Computed values

[HSE06] VWIrRh5 in Amm2: bulk elastic modulus = 325 GPa
[EAM (force field)] TiMo2 in P-3m1: bulk elastic modulus = 177 GPa
[BEEF-vdW] YBiO2I2 in P4mm: bulk elastic modulus = 24 GPa
[PET-MAD-S 1.6 (machine-learned potential)] NaLiPb2S3 in Cm: bulk elastic modulus = 24 GPa
[rVV10] Zr2Sn3Se10 in C2/m: bulk elastic modulus = 33 GPa
[HSE06] ScPtZn in P-62m: bulk elastic modulus = 123 GPa
[PBEsol] Zr6Ga2P in P-62m: bulk elastic modulus = 127 GPa
[PBEsol] Cd2SnPbPAs3 in P1: bulk elastic modulus = 54 GPa
[SevenNet-0 (machine-learned potential)] CuAgBiO4 in P-1: bulk elastic modulus = 111 GPa
[PBEsol] TaNbMo2 in Cmm2: bulk elastic modulus = 234 GPa
[PBEsol] SrPb3O4 in Pm-3m: bulk elastic modulus = 99 GPa
[PBEsol] RhCu5 in R32: bulk elastic modulus = 185 GPa